formula  system  functional  remark  harmonic O–H stretch wavenumber [cm⁻¹]  d_O-H [Å]  net atomic charge of H from Bader analysis [e]
amorphous indium gallium zinc oxide (In:Ga:Zn = 5:1:3 in atomic ratio) with interstitial hydrogen  -1 charge state, OH with O bonded to In×3 (2.25/2.33/2.42 Å), d(H···O) = 1.76 Å to the next O  r2SCAN  a learned potential made the glass; this method's wavenumbers just missed their lab check  3254  0.988  0.61
interstitial H in amorphous InGaZnO4  charge +1, as a hydroxyl whose O is bonded to Zn at 2.00 Å, Zn at 2.03 Å, Zn at 2.04 Å, with the next O 1.81 Å from H  r2SCAN  a learned potential made the glass; this method's wavenumbers just missed their lab check  3456  0.978  0.61
amorphous indium gallium zinc oxide (In:Ga:Zn = 1:4:1 in atomic ratio) with interstitial hydrogen  +1 charge state, OH with O bonded to Ga×2 (1.93/1.98 Å), d(H···O) = 1.6 Å to the next O  r2SCAN  a learned potential made the glass; this method's wavenumbers just missed their lab check  2992  1.003  0.63
interstitial hydrogen in amorphous indium zinc oxide (In:Zn = 5:1)  -1 charge state, OH with O bonded to In×3 (2.19/2.24/2.32 Å), d(H···O) = 1.67 Å to the next O  r2SCAN  a learned potential made the glass; this method's wavenumbers just missed their lab check  2888  1.008  0.60
interstitial hydrogen in amorphous indium zinc oxide (In:Zn = 1:5)  +1 charge state, OH with O bonded to Zn×3 (1.99/2.04/2.07 Å), d(H···O) = 1.61 Å to the next O  r2SCAN  a learned potential made the glass; this method's wavenumbers just missed their lab check  2987  0.999  0.61
interstitial hydrogen in amorphous gallium zinc oxide (Ga:Zn = 2:1)  +1 charge state, OH with O bonded to Ga×2 (1.88/1.88 Å), d(H···O) = 1.61 Å to the next O  r2SCAN  a learned potential made the glass; this method's wavenumbers just missed their lab check  2759  1.015  0.65
amorphous indium gallium zinc oxide (In:Ga:Zn = 2:2:1 in atomic ratio) with interstitial hydrogen  defect charge +1, hydroxyl bridging Ga and In via its O, with bonds of 1.86 and 2.09 Å respectively, H to next O 1.44 Å  r2SCAN  a learned potential made the glass; this method's wavenumbers just missed their lab check  2375  1.034  0.64
interstitial hydrogen in amorphous indium gallium oxide (In:Ga = 2:1)  -1 charge state, OH with O bonded to In×2 (2.18/2.18 Å), d(H···O) = 2.29 Å to the next O  r2SCAN  a learned potential made the glass; this method's wavenumbers just missed their lab check  3712  0.968  0.57
interstitial H in amorphous In-Ga-Zn oxide (In:Ga:Zn = 3:1:2)  charge -1, as a hydroxyl whose O is bonded to In at 2.14 Å, In at 2.19 Å, with the next O 2.93 Å from H  r2SCAN  a learned potential made the glass; this method's wavenumbers just missed their lab check  3364  0.979  0.49
interstitial hydrogen in amorphous indium gallium oxide (In:Ga = 1:2)  -1 charge state, OH with O bonded to In×2 (2.11/2.24 Å), d(H···O) = 2.05 Å to the next O  r2SCAN  a learned potential made the glass; this method's wavenumbers just missed their lab check  3534  0.976  0.61
amorphous indium gallium zinc oxide (In:Ga:Zn = 3:2:1 in atomic ratio) with interstitial hydrogen  defect charge -1, hydroxyl bridging Ga and In via its O, with bonds of 1.92 and 2.13 Å respectively, H to next O 1.93 Å  r2SCAN  a learned potential made the glass; this method's wavenumbers just missed their lab check  3586  0.971  0.58
interstitial hydrogen in amorphous gallium zinc oxide (Ga:Zn = 1:1)  net charge +1, hydroxide with Zn–O = 2.05 and 2.15 Å, Ga–O = 2.08 Å, shortest noncovalent H···O distance 2.1 Å  r2SCAN  a learned potential made the glass; this method's wavenumbers just missed their lab check  3513  0.978  0.59
amorphous indium gallium zinc oxide (In:Ga:Zn = 2:3:1 in atomic ratio) with interstitial hydrogen  +1 charge state, OH with O bonded to In×3 (2.15/2.24/2.39 Å), d(H···O) = 1.86 Å to the next O  r2SCAN  a learned potential made the glass; this method's wavenumbers just missed their lab check  3411  0.981  0.61
interstitial hydrogen in amorphous gallium zinc oxide (Ga:Zn = 1:2)  -1 charge state, OH with O bonded to Zn×3 (1.94/2.05/2.25 Å), d(H···O) = 2.35 Å to the next O  r2SCAN  a learned potential made the glass; this method's wavenumbers just missed their lab check  3676  0.969  0.56
interstitial hydrogen in amorphous indium gallium oxide (In:Ga = 1:5)  +1 charge state, OH with O bonded to Ga (2.10 Å) and In×2 (2.13/2.33 Å), d(H···O) = 1.73 Å to the next O  r2SCAN  a learned potential made the glass; this method's wavenumbers just missed their lab check  3384  0.980  0.59
interstitial H in amorphous In-Ga-Zn oxide (In:Ga:Zn = 1:1:2)  charge +1, as a hydroxyl whose O is bonded to Zn at 1.99 Å, In at 2.27 Å, In at 2.36 Å, with the next O 2.5 Å from H  r2SCAN  a learned potential made the glass; this method's wavenumbers just missed their lab check  3722  0.967  0.56